compound  symmetry  functional  n (E ∥ a, λ = 589 nm)  refractive index along the b axis at 589 nm  refractive index n for 589 nm light polarised normal to (001)
LaAgSe2  P2_1/c  r2SCAN+rVV10 shifted to the HSE06 gap  3.14  3.31  3.32